Simulation summary

tetragonal TaAs (space group #109), Zr incorporated on the Ta sublattice (Zr_Ta), substituted fraction x = 1/18 by vdW-DF2 (remark: doubtful) → energy of substitution -1.2 eV
tetragonal RhCs4O4 (space group #87) by LDA (remark: not the ground state) → maximum local spin moment 1.510 μ_B
Sc5RhAu4 (space group P4/mmm), (110) surface, 9.4 Å film by r2SCAN → γ_surf 1.2 J m⁻²
hexagonal Zr6GeSb2 (space group #189) by r2SCAN-L (remark: doubtful: it includes the strain energy of another functional's geometry) → ΔHf -0.7 eV/atom
MnPS3 (space group C2/m), Sn substituting for Mn, 1 in 6 by rev-vdW-DF2 → M_tot per cell 5 μ_B, maximum local spin moment 4.188 μ_B
Cs2TlSb (space group Imm2), (100) surface, 13.8 Å film by r2SCAN+D3(BJ)-ATM+SOC → CBM depth below vacuum 1.6 eV
orthorhombic HfZnCuLiS4 (space group #16) by HSE06 (remark: doubtful: it includes the strain energy of another functional's geometry) → mixing energy relative to Cu2ZnHfS4 and Li2ZnHfS4 in the P-42m structure 2.765 meV atom⁻¹
orthorhombic Pd2Mo (space group #71) by PBEsol+DMFT → largest lasting magnetic moment of any d shell in the paramagnetic regime 0.173 μ_B, largest instantaneous d-shell magnetic moment 1.845 μ_B, quasiparticle mass enhancement 1.153
hexagonal InCuY (space group #189) by r2SCAN+D3(BJ)-ATM → V/N 21 Å³ per atom
Ir2Ti2Mg, (101)-oriented film, ~11 Å thick, indexed on the ordered crystal's axes by LDA → work function 4.0 eV
tetragonal PtMoTi2 (space group #123) by PET-OMAD-S (machine-learned potential) → V/N 15 Å³ per atom
tetragonal ordered Ba0.25Sr0.75S(110) surface (space group #123), 12.2 Å thick film by HISS → VBM depth below vacuum 5.3 eV
monoclinic GaInSSe (space group #12), neutral O interstitial (O_i), 24-atom host supercell, chemical potentials taken from the elemental phases by LDA (remark: doubtful: it includes the strain energy of another functional's geometry) → defect formation energy -1.8 eV
cubic Ru2HfGe (space group #225) by PBEsol → ΔHf -0.7 eV/atom
tetragonal Al4NiPtRu2 (space group #99), Pd incorporated on the Ru sublattice (Pd_Ru) (14-fold site), substituted fraction x = 1/8 by r2SCAN → unit-cell parameter a 3.019 angstrom, c-axis lattice parameter 11.59 angstrom, mean distance between the dopant and its 14 nearest neighbours 2.776 angstrom, relative variation of the volume per atom 0.239 %
cubic RuTiSr2O6 (space group #225), neutral Sr monovacancy (V_Sr), 40-atom host supercell, chemical potentials taken from the elemental phases by LDA (remark: doubtful: it includes the strain energy of another functional's geometry) → defect formation energy 7.2 eV